| Crystal | Space group | System | experiment | Method | Remark | Result |
|---|---|---|---|---|---|---|
| Nb2WTiO8 | Pm | +1.6% biaxial strain in the (001) plane, other dimensions held | - | DFT-LDA | - | calculated VBM–CBM gap 0.00 eV |
| CuPt-ordered In0.5Ga0.5As | - | +2.4% (0001) biaxial strain | In0.5Ga0.5As (alloy, F-43m): band gap = 0.72 eV (polycrystal, 300 K, direct, n = 5e16 to 2.5e18 cm-3, photoconductivity) | PBE0 | doubtful: the run may have ended in a false, metastable or unconverged electronic or spin state | calculated minimum direct band gap 0.966 eV |
| Rb4Ni2O5 | P21/c | - | - | r²SCAN | - | total magnetic moment per atom 0.00 μ_B/atom |
| VSnS4 | P-3m1 | +1% uniaxial strain along [1-100], other dimensions held | - | PBE+D3(BJ) | - | average DOS within approximately ±0.2 eV of the Fermi level 0.327 states/eV per atom; spin polarisation in the vicinity of the Fermi level 90.21 %; largest on-site spin moment 1.101 μ_B; energy difference ΔE with respect to the unstrained lattice 0.731 meV per atom; longitudinal stress in uniaxial tension (+) or compression (−) 1.294 GPa |
| PbSi7C8 | P3m1 | - | - | DFT-LDA | without LO-TO splitting | top zone-centre optical mode 949 cm-1 |
| CdSnO2 | Imma, No. 74 | - | - | r²SCAN+rVV10 | doubtful | hole eff. mass (directional harmonic avg.) 0.429 m_0 |
| ordered PbS0.8Se0.2 | C2/m, No. 12 | - | - | DFT-LDA | - | atomic volume 25.6 A^3/atom |
| ZrVSiGe | Pmm2, No. 25 | constrained to the ZrTiSiGe lattice | - | optB86b-vdW | - | average DOS within approximately ±0.2 eV of the Fermi level 0.609 states/eV per atom |
| ordered Mg0.75Zn0.25O | Cmmm, No. 65 | - | - | GGA-PBE | - | E_f -2.37 eV/atom |
| YTaO4 | P21 | +1.12% shear strain between [001] and [010] | - | GGA-PBEsol | - | CBM effective mass 1.39 m_0 |
| carborundum | C2/m, No. 12 | - | - | GGA-PBEsol | - | d_min(Si–any atom) 1.880 angstrom |
| SiZrCN | P4/mmm | - | - | GGA-PBE | - | bulk modulus B_0 207 GPa |
| Au2PbHfO4 | P-3m1 | - | - | GGA-PBE | doubtful: it includes the strain energy of another functional's geometry | E_f -1.22 eV/atom |
| ordered Mo0.75W0.25S2 | Imm2, No. 44 | - | - | optB88-vdW | - | bulk modulus B_0 58 GPa |
| InGa2Al3N6 | P3m1 | -3% uniaxial strain along [0001] | - | PBE0@PBE | - | calculated VBM–CBM gap 3.31 eV |
| NiP2F12 | I-42d | - | - | PBE+U | - | atomic volume 12.9 A^3/atom |